Computed values

Os (P63/mmc), free-standing 0.71 nm thick (10-10) film, 6 atomic layers, both faces Os-terminated and cut 0.79 Å above the next layer, 300 K, current along [0001]
functional: PBEsol on rescaled r²SCAN geometries
remark: not checked against measurements; functionals differ widely on its moments
ballistic conductance per width (Fermi level shifted by -0.2 eV): 11.0 G₀/nm
ballistic conductance per width (Fermi level shifted by -0.1 eV): 12.4 G₀/nm
ballistic conductance per width (Fermi level shifted by +0.1 eV): 11.7 G₀/nm
ballistic conductance per width (Fermi level shifted by +0.2 eV): 10.7 G₀/nm

RuAl (Pm-3m), free-standing 3.01 nm thick (111) film, 35 atomic layers, both faces Al-terminated, 300 K, current along [1-21]
functional: PBEsol + non-self-consistent spin-orbit coupling on rescaled r²SCAN geometries
remark: not checked against measurements
ballistic conductance per width: 33.2 G₀/nm
ballistic conductance per cross-sectional area: 0.855 ×10¹⁵ S/m²
ratio to the bulk's ballistic conductance per area: 0.638
ratio to the bulk's conductivity (at the same constant relaxation time): 0.406

cubic scandium trialuminide (Pm-3m), unsupported (100) film with a thickness of 1.02 nm, made, 5 atomic layers, both faces Al-terminated, with 6 N atoms/nm² adsorbed in an ordered layer on the top face, 300 K, current along [010]
functional: RPBE on rescaled r²SCAN geometries
remark: not checked against measurements
ballistic conductance per width (Fermi level shifted by -0.2 eV): 7.32 G₀/nm
ballistic conductance per width (Fermi level shifted by -0.1 eV): 6.93 G₀/nm
ballistic conductance per width (Fermi level shifted by +0.1 eV): 5.17 G₀/nm
ballistic conductance per width (Fermi level shifted by +0.2 eV): 4.80 G₀/nm

W (Im-3m), free-standing 1.11 nm thick (100) film, 7 atomic layers, 300 K, current along [011]
functional: r²SCAN
remark: not checked against measurements; the relaxation wasn't fully converged; magnetic here, unlike the bulk, perhaps spuriously; functionals differ widely on its moments
ballistic conductance per width (Fermi level shifted by -0.2 eV): 12.2 G₀/nm
ballistic conductance per width (Fermi level shifted by -0.1 eV): 12.2 G₀/nm
ballistic conductance per width (Fermi level shifted by +0.1 eV): 13.7 G₀/nm
ballistic conductance per width (Fermi level shifted by +0.2 eV): 13.6 G₀/nm

tetragonal tungsten disilicide (I4/mmm), unsupported (101) film with a thickness of 1.19 nm, made, 12 atomic layers, both faces Si-terminated and cut 0.99 Å above the next W layer, 300 K, current along [1-1-1]
functional: PBEsol on rescaled r²SCAN geometries
remark: not checked against measurements
ballistic conductance per width: 6.60 G₀/nm
ballistic conductance per cross-sectional area: 0.430 ×10¹⁵ S/m²
ratio to the bulk's ballistic conductance per area: 2.57
ratio to the bulk's conductivity (at the same constant relaxation time): 1.15

cubic metallic rhodium (Fm-3m), unsupported (110) film with a thickness of 0.67 nm, made, 5 atomic layers, with 9.8 N atoms/nm² adsorbed in an ordered layer on the top face, 300 K, current along [001]
functional: PBEsol on rescaled r²SCAN geometries
remark: not checked against measurements; functionals differ widely on its moments
ballistic conductance per width: 11.0 G₀/nm
ballistic conductance per cross-sectional area: 1.28 ×10¹⁵ S/m²
ratio to the bulk's ballistic conductance per area: 0.533
ratio to the bulk's conductivity (at the same constant relaxation time): 0.222
ratio to the clean film's ballistic conductance (along the same crystal direction): 0.809

PtAl (P213), free-standing 0.73 nm thick (100) film, 6 atomic layers, both faces Al/Pt-terminated and cut 0.92 Å above the next Al/Pt layer, 300 K, current along the less conductive in-plane <100> axis
functional: PBEsol + non-self-consistent spin-orbit coupling on rescaled r²SCAN geometries
remark: not checked against measurements
ballistic conductance per width (Fermi level shifted by -0.2 eV): 3.90 G₀/nm
ballistic conductance per width (Fermi level shifted by -0.1 eV): 3.89 G₀/nm
ballistic conductance per width (Fermi level shifted by +0.1 eV): 4.63 G₀/nm
ballistic conductance per width (Fermi level shifted by +0.2 eV): 4.63 G₀/nm

Pt (Fm-3m), free-standing 0.42 nm thick (110) film, 3 atomic layers, 300 K, current along [1-10]
functional: RPBE on rescaled PBEsol geometries
remark: not checked against measurements
ballistic conductance per width: 9.37 G₀/nm
ballistic conductance per cross-sectional area: 1.72 ×10¹⁵ S/m²
ratio to the bulk's ballistic conductance per area: 0.853
ratio to the bulk's conductivity (at the same constant relaxation time): 0.929
share of the ballistic conductance in the majority spin channel: 44 %

TiSi2 (Fddd), free-standing 0.64 nm thick (001) film, with a the shortest axis and c the longest, 3 atomic layers, with 5.1 N atoms/nm² adsorbed in an ordered layer on the top face, 300 K, current along [1-10]
functional: r²SCAN
remark: not checked against measurements
ballistic conductance per width: 2.27 G₀/nm
ballistic conductance per cross-sectional area: 0.275 ×10¹⁵ S/m²
ratio to the bulk's ballistic conductance per area: 0.442
ratio to the bulk's conductivity (at the same constant relaxation time): 0.208
ratio to the clean film's ballistic conductance (along the same crystal direction): 0.554

orthorhombic platinum silicide (Pnma), unsupported (001) film with a thickness of 0.6 nm, made, 8 atomic layers, both faces Si-terminated and cut 0.66 Å above the next Pt layer, 300 K, current along [100]
functional: PBEsol + non-self-consistent spin-orbit coupling on rescaled r²SCAN geometries
remark: not checked against measurements
ballistic conductance per width: 3.36 G₀/nm
ballistic conductance per cross-sectional area: 0.440 ×10¹⁵ S/m²
ratio to the bulk's ballistic conductance per area: 0.975
ratio to the bulk's conductivity (at the same constant relaxation time): 0.491

cubic iridium (Fm-3m), unsupported (111) film with a thickness of 1.11 nm, made, 5 atomic layers, 300 K, current along [1-21]
functional: RPBE on rescaled r²SCAN geometries
remark: not checked against measurements
ballistic conductance per width (Fermi level shifted by -0.2 eV): 25.7 G₀/nm
ballistic conductance per width (Fermi level shifted by -0.1 eV): 26.5 G₀/nm
ballistic conductance per width (Fermi level shifted by +0.1 eV): 24.8 G₀/nm
ballistic conductance per width (Fermi level shifted by +0.2 eV): 22.8 G₀/nm

MoP (P-6m2), free-standing 0.84 nm thick (10-10) film, 6 atomic layers, unlike faces with the top one P-terminated, 300 K, current along [1-210]
functional: PBEsol + non-self-consistent spin-orbit coupling on rescaled r²SCAN geometries
remark: not checked against measurements
ballistic conductance per width (Fermi level shifted by -0.2 eV): 7.16 G₀/nm
ballistic conductance per width (Fermi level shifted by -0.1 eV): 7.56 G₀/nm
ballistic conductance per width (Fermi level shifted by +0.1 eV): 8.19 G₀/nm
ballistic conductance per width (Fermi level shifted by +0.2 eV): 7.06 G₀/nm

Ag (Fm-3m), free-standing 0.71 nm thick (111) film, 3 atomic layers, 300 K, current along [1-21]
functional: RPBE on rescaled r²SCAN geometries
remark: not checked against measurements
ballistic conductance per width: 8.14 G₀/nm
ballistic conductance per cross-sectional area: 0.865 ×10¹⁵ S/m²
ratio to the bulk's ballistic conductance per area: 1.04
ratio to the bulk's conductivity (at the same constant relaxation time): 1.02

cubic aluminum (Fm-3m), unsupported (111) film with a thickness of 3.91 nm, made, 17 atomic layers, 300 K, current along [10-1]
functional: PBEsol on rescaled r²SCAN geometries
remark: not checked against measurements
ballistic conductance per width: 60.6 G₀/nm
ballistic conductance per cross-sectional area: 1.19 ×10¹⁵ S/m²
ratio to the bulk's ballistic conductance per area: 0.818
ratio to the bulk's conductivity (at the same constant relaxation time): 0.675

tetragonal niobium arsenide (I4_1md), unsupported (001) film with a thickness of 1.18 nm, made, 8 atomic layers, unlike faces with the top one Nb-terminated, with 8.3 F atoms/nm² adsorbed in an ordered layer on the top face, 300 K, current along the less conductive in-plane <100> axis
functional: RPBE on rescaled r²SCAN geometries
remark: not checked against measurements
ballistic conductance per width (Fermi level shifted by -0.2 eV): 4.68 G₀/nm
ballistic conductance per width (Fermi level shifted by -0.1 eV): 3.79 G₀/nm
ballistic conductance per width (Fermi level shifted by +0.1 eV): 2.74 G₀/nm
ballistic conductance per width (Fermi level shifted by +0.2 eV): 1.67 G₀/nm

cubic nickel disilicide (Fm-3m), unsupported (111) film with a thickness of 1.24 nm, made, 12 atomic layers, both faces Si-terminated and cut 0.78 Å above the next Ni layer, 300 K, current along [10-1]
functional: PBEsol on rescaled r²SCAN geometries
remark: not checked against measurements
ballistic conductance per width: 8.39 G₀/nm
ballistic conductance per cross-sectional area: 0.522 ×10¹⁵ S/m²
ratio to the bulk's ballistic conductance per area: 0.894
ratio to the bulk's conductivity (at the same constant relaxation time): 0.818

cubic cobalt aluminide (Pm-3m), unsupported (110) film with a thickness of 0.8 nm, made, 4 atomic layers, with 8.9 F atoms/nm² adsorbed in an ordered layer on the top face, 300 K, current along [001]
functional: GGA-PBEsol
remark: not checked against measurements
ballistic conductance per width (Fermi level shifted by -0.2 eV): 11.1 G₀/nm
ballistic conductance per width (Fermi level shifted by -0.1 eV): 10.3 G₀/nm
ballistic conductance per width (Fermi level shifted by +0.1 eV): 7.85 G₀/nm
ballistic conductance per width (Fermi level shifted by +0.2 eV): 6.69 G₀/nm

cubic cobalt disilicide (Fm-3m), unsupported (111) film with a thickness of 0.61 nm, made, 6 atomic layers, both faces Si-terminated and cut 0.77 Å above the next Co layer, with 8.2 F atoms/nm² adsorbed in an ordered layer on the top face, 300 K, current along [1-21]
functional: PBEsol on rescaled r²SCAN geometries
remark: not checked against measurements
ballistic conductance per width: 4.39 G₀/nm
ballistic conductance per cross-sectional area: 0.555 ×10¹⁵ S/m²
ratio to the bulk's ballistic conductance per area: 0.677
ratio to the bulk's conductivity (at the same constant relaxation time): 0.630
ratio to the clean film's ballistic conductance (along the same crystal direction): 0.538

Ru (P63/mmc), free-standing 1.49 nm thick (0001) film, 7 atomic layers, 300 K, current along [1-100]
functional: PBEsol on rescaled r²SCAN geometries
remark: not checked against measurements
ballistic conductance per width (Fermi level shifted by -0.2 eV): 29.3 G₀/nm
ballistic conductance per width (Fermi level shifted by -0.1 eV): 31.2 G₀/nm
ballistic conductance per width (Fermi level shifted by +0.1 eV): 29.3 G₀/nm
ballistic conductance per width (Fermi level shifted by +0.2 eV): 29.3 G₀/nm

cubic copper (Fm-3m), unsupported (100) film with a thickness of 3.04 nm, made, 17 atomic layers, 300 K, current along [011]
functional: RPBE on rescaled r²SCAN geometries
remark: not checked against measurements
ballistic conductance per width (Fermi level shifted by -0.2 eV): 42.7 G₀/nm
ballistic conductance per width (Fermi level shifted by -0.1 eV): 43.1 G₀/nm
ballistic conductance per width (Fermi level shifted by +0.1 eV): 45.5 G₀/nm
ballistic conductance per width (Fermi level shifted by +0.2 eV): 45.6 G₀/nm

NiSi (Pnma), free-standing 0.67 nm thick (010) film, 4 atomic layers, 300 K, current along [001]
functional: PBEsol on rescaled r²SCAN geometries
remark: not checked against measurements
ballistic conductance per width (Fermi level shifted by -0.2 eV): 4.17 G₀/nm
ballistic conductance per width (Fermi level shifted by -0.1 eV): 3.82 G₀/nm
ballistic conductance per width (Fermi level shifted by +0.1 eV): 4.35 G₀/nm
ballistic conductance per width (Fermi level shifted by +0.2 eV): 4.53 G₀/nm

cubic cobalt (Fm-3m), unsupported (111) film with a thickness of 1.4 nm, made, 7 atomic layers, 300 K, current along [10-1]
functional: GGA-PBEsol
remark: not checked against measurements
ballistic conductance per width: 24.8 G₀/nm
ballistic conductance per cross-sectional area: 1.38 ×10¹⁵ S/m²
ratio to the bulk's ballistic conductance per area: 0.827
ratio to the bulk's conductivity (at the same constant relaxation time): 0.797
share of the ballistic conductance in the majority spin channel: 38 %

hexagonal tantalum mononitride (P-6m2), unsupported (11-20) film with a thickness of 0.73 nm, made, 5 atomic layers, 300 K, current along [1-100]
functional: RPBE on rescaled r²SCAN geometries
remark: not checked against measurements; functionals differ widely on its moments; very sensitive to the Fermi level
ballistic conductance per width: 1.10 G₀/nm
ballistic conductance per cross-sectional area: 0.115 ×10¹⁵ S/m²
ratio to the bulk's ballistic conductance per area: 2.78
ratio to the bulk's conductivity (at the same constant relaxation time): 0.795
share of the ballistic conductance in the better-conducting spin channel: 50 %

hexagonal tungsten carbide (P-6m2), unsupported (0001) film with a thickness of 4.12 nm, made, 29 atomic layers, both faces W-terminated, 300 K, current along [11-20]
functional: r²SCAN
remark: not checked against measurements
ballistic conductance per width (Fermi level shifted by -0.2 eV): 20.0 G₀/nm
ballistic conductance per width (Fermi level shifted by -0.1 eV): 17.7 G₀/nm
ballistic conductance per width (Fermi level shifted by +0.1 eV): 13.5 G₀/nm
ballistic conductance per width (Fermi level shifted by +0.2 eV): 11.6 G₀/nm